Within PBEsol, CGeSn2 (Cm, monoclinic) is found to have an average Sn-site bond length (first coordination sphere) of 2.340 Å.